Simulation summary

SevenNet-l3i5+D3(BJ) (machine-learned potential) run on BaAs2B2O7 [R32] finished: cell volume per atom = 12.9 A^3/atom